Calculated properties

1. interstitial Mn solute atom in hydrogen-containing amorphous silicon nitride (SiN:H, 20% H), charge state q = +1, lowest-energy site per supercell, averaged over supercells: r2SCAN (remark: the glass is a bond-switching model; charge or spin leaves the guest in some cells; the guest binds to a flaw of the glass in some cells) Bader partial charge of manganese 1.42 e, total magnetic moment 4.5 μ_B
2. gas-phase ligand exchange PtH(MeCp)(CH3)2 + SiH4 → PtH2(MeCp)(CH3) + SiH3CH3: PW6B95-D3(BJ) on a saddle from the learned potential OrbMol-v2 (remark: not checked against measurements; DFT didn't confirm this saddle) singlet TS electronic energy with respect to the isolated reactants 160.9 kJ mol⁻¹
3. MgO (magnesium oxide), substitutional Ag on the Mg site, spin magnetic moments of 2 and 1 μB in charge states +1 and 0, respectively: HISS (remark: such values missed their lab check) vertical photoluminescence energy for electron capture at charge +1 4.50 eV, vertical electron photoionization energy of the defect in charge state 0 6.97 eV, E_em^vert (h⁺ capture, initial q = 0) 0.84 eV, vertical photoionisation energy for hole release from charge state +1 3.31 eV
4. aqueous-phase scission of the silicon–germanium bond in SiH(GeH3)2-GeH3 (a molecular model for SiGe) by the NH2O⁻ ion, with 3 extra explicit water molecules and 1 M etchant, via an associative route: PBE0-D3(BJ)/SMD//B3LYP-D4 (remark: this method missed its lab check; no saddle was found, so a constrained structure stands in for it) Gibbs free energy of the first transition state (Si-O bond formation) relative to the separated reactants at 25 °C 35.2 kJ mol⁻¹, Gibbs free energy of TS2 (Si–Ge bond cleavage) relative to the separated reactants at 25 °C 51.0 kJ mol⁻¹
5. polar orthorhombic hafnium oxide in Pca2_1, substitutional La on the Hf site, charge +2, spin 3/2, about C1 symmetry, nucleus: Hf with 7 O at 2.01 to 2.21 Å, 2.19 Å from the atom with the most spin: HSE06 (remark: a lower, rearranged state exists; the ground state is unsure; the defect's images may have set the spin's place; the electron may be partly the host's own; the isotropic part lacks core polarization) hafnium-177 hyperfine interaction tensor eigenvalue closest to zero -10.0 MHz, principal component of A(¹⁷⁷Hf) with the second-largest magnitude -10.3 MHz, ¹⁷⁷Hf A-tensor eigenvalue of largest magnitude -10.9 MHz
6. MoP in P-6m2, free-standing 1.13 nm thick (11-20) film, 7 atomic layers, with 5.6 F atoms/nm² adsorbed in an ordered layer on the top face, 300 K, current along [0001]: PBEsol + non-self-consistent spin-orbit coupling on rescaled r²SCAN geometries (remark: not checked against measurements; functionals differ widely on its moments) Sharvin conductance per unit width with E_F shifted by -0.2 eV 8.98 G₀/nm, Sharvin conductance per unit width with E_F shifted by -0.1 eV 7.70 G₀/nm, Sharvin conductance per unit width with E_F shifted by +0.1 eV 8.57 G₀/nm, Sharvin conductance per unit width with E_F shifted by +0.2 eV 7.02 G₀/nm
7. Co diffusion along the Σ3 (111)[1-10] symmetric tilt grain boundary in fcc Cu: RPBE (remark: the same calculation in r2SCAN missed its lab check) segregation energy from the energetically most favorable site in bulk copper (negative if exothermic) 0.00 eV
8. CHC on Si-precovered (14.4 Si/nm²) Ru/Si-terminated CsCl-type RuSi(110), A = 0.97 nm²: optB88-vdW//rev-vdW-DF2 (remark: the same calculation in rev-vdW-DF2 missed its lab check on clean surfaces; an adsorbed state may be short-lived) formation energy ΔE_f with respect to gaseous CH4 and H2 3.00 eV, ΔE_ads relative to the clean surface (positive = weaker adsorption) -0.30 eV
9. amorphous indium gallium oxide with an atomic In:Ga ratio of 1:5, O atom (bonded to 1 In and 2 Ga at 1.83 to 2.14 Å) (the higher in coupling of 2 such), undefected host, quenched structure no. 5: r²SCAN with semicore states (remark: such values missed their lab check; a learned potential made the glass) ¹⁷O quadrupolar coupling constant C_Q 5.31 MHz
10. Si dangling bond with three Si back-bonds in the near-interface region of Si(001) covered by HfSiO4, 0.5 Å into the Si from interface 2, the lower (001) face of Si against HfSiO4, total charge 0, reaction: Si-H + H2O → Si-OH + H2: r²SCAN + harmonic transition-state theory (remark: one path at one site in one model; only H's modes are counted; no tunnelling; not checked against measurements) hydrogen-to-deuterium isotope effect on the forward reaction rate at 125 °C 4.9, hydrogen-to-deuterium isotope effect on the forward reaction rate at 400 °C 2.7, reverse H/D kinetic isotope effect at 125 °C 2.3, reverse H/D kinetic isotope effect at 400 °C 2.1
11. the reaction Si2H6* + Br* → SiH3SiH2* + HBr* on Si-terminated NbSi2(10-12) precovered with 6.5 Br per nm², 1.53 nm² cell: harmonic transition-state theory on RPBE//rev-vdW-DF2 (remark: the surface itself rearranges; the layer rearranges into a higher form than its reference, and a lower one may exist; an adsorbed state may be short-lived; the barrier may be too high, as the path starts above the reactants' lowest state) log10 of the reverse rate coefficient in s⁻¹ per surface site at 300 °C, for unit coverages of the reacting species -6.5
12. Ru in P63/mmc, K migration by the vacancy mechanism, on Ru's site, paired with a vacancy of Ru: optB86b-vdW on r²SCAN geometries (remark: not checked against measurements) barrier to long-range 3D migration 2.60 eV, highest saddle-point energy for solute jumps, relative to the most stable solute–vacancy pair 2.60 eV, E_b(solute–vacancy), with E_b > 0 for attraction 1.51 eV
13. interstitial H near the interface of pseudomorphic Ge on Si(001), 0.0 Å into the Si from interface 1, bonded to 1 Ge + 1 Si at charge +1, bonded to 1 Si at charge -1: HSE06 (remark: one site in one model; this method missed its lab check) A_iso(73Ge) of the atom with the highest spin population, q = 0 -45.0 MHz
14. gas-phase dissociation BMe3(PMe3) → BMe3 + PMe3: PBE0-D3(BJ)//ωB97X-D3(BJ) (remark: not checked against measurements) dissociation energy at 0 K 0.83 eV
15. an extra Ge atom in amorphous W4N, relaxed from the largest voids, mean over sites: r2SCAN (remark: not checked against measurements; a learned potential made the glass) dissolution energy relative to bulk Ge 0.66 eV
16. α-alumina, substitutional Na on the Al site, charge +1, spin 3/2, about C3 symmetry, nucleus: Al with 6 O at 1.78 to 2.03 Å, 1.96 Å from the atom with the most spin, mean of 3 alike: HSE06 (remark: the ground state is unsure; the isotropic part lacks core polarization) aluminum-27 A-tensor principal value closest to zero -4.69 MHz, intermediate-magnitude principal component of A(²⁷Al) -5.47 MHz, principal ²⁷Al hyperfine coupling of largest magnitude -5.79 MHz
17. A-lanthanum oxide, O vacancy neighboring substitutional F on the O site, charge -1, spin 1, on the O site with 6 La at a mean 2.73 Å and the O site with 4 La at a mean 2.39 Å, about Cs symmetry: HSE06 net spin magnetization summed over all F sites 0.04 electrons, net spin magnetization summed over all La sites 1.29 electrons, net spin magnetization summed over all O sites 0.67 electrons
18. V2N (divanadium nitride) in P-31m, substitutional Ga on the N site, lowest-energy inequivalent site, rich limits bounded by the elemental phases or spontaneous vacancy formation, competing compounds not considered: RPBE on r²SCAN geometries (remark: not checked against measurements) Ga impurity formation energy in the V-rich limit, referenced to bulk Ga 3.54 eV, Ga impurity formation energy in the N-rich limit, referenced to bulk Ga 6.08 eV
19. elementary step C2* → 2C* on CoAl(110) terminated by both Al and Co: harmonic transition-state theory on rev-vdW-DF2 (remark: this method missed its lab check on barriers; the saddle has no imaginary mode on a rigid slab; the surface itself rearranges) log10 of the reverse rate coefficient in s⁻¹ per surface site at 300 °C, for unit coverages of the reacting species -1.2
20. surface reaction AlH(CH3)2Cl(ads) + RuCl3(ads) → Al(CH3)2Cl(ads) + RuHCl3(ads) on Al/Ru-terminated RuAl(110): r²SCAN+rVV10//rev-vdW-DF2 (remark: this method puts whole depositions too far uphill; the slab's lower magnetic state isn't used) reaction energy at infinite separation of the adsorbed species -0.58 eV
21. Al3GaP4 in P-43m, substitutional Li on the Al site, ordered alloy: r2SCAN shortest Li–Ga bond length, q = +4 2.44 angstrom, off-centre displacement of the Li atom at charge +4 2.42 angstrom, shortest Li–P bond length, q = -1 2.36 angstrom, off-centre displacement of the Li atom at charge -1 0.07 angstrom, shortest Li–P bond length, q = -2 2.38 angstrom, off-centre displacement of the Li atom at charge -2 0.00 angstrom
22. amorphous Ga-Zn oxide (Ga:Zn = 5:1), Ga atom (bonded to 4 O; to 5 O without the defect; 2.28 Å from the defect) at an O vacancy (charge 0; the missing O was bonded to 3 Ga; nearest metals Ga at 1.5 Å, Ga at 1.6 Å, Ga at 2.3 Å, Ga at 3.4 Å and Ga at 3.4 Å): r2SCAN (remark: such values missed their lab check; a learned potential made the glass) C_Q (e²qQ/h) of ⁷¹Ga -15.8 MHz, asymmetry parameter of the nuclear quadrupole interaction 0.67
23. CH3OH adsorbed on Mo(321) precovered with 2.4 (Cp) per nm², 1.67 nm² cell: rev-vdW-DF2 (remark: the layer has a lower arrangement that the search missed) Bader net charge Q_ads -0.10 e, adsorption-induced work function shift Δφ -0.22 eV, highest harmonic wavenumber of the adsorbate 3032 cm-1
24. (0001)-oriented β-Si3N4 with 6.0 NH2 and 6.0 NH surface species per nm², band of the antisymmetric C-H stretch of CH2 bonded to two C (one mode per cell) at the reacting site after the step N-H* + Ru(EtCp)(dmpd) → N-Ru(EtCp)* + Hdmpd (dmpd = 2,4-dimethylpentadienyl), simulation cell of 1.5 nm²: rev-vdW-DF2 (remark: not checked against measurements; the product may have lower forms) IR intensity per cell from the dynamic dipole normal to the surface 3.0 km/mol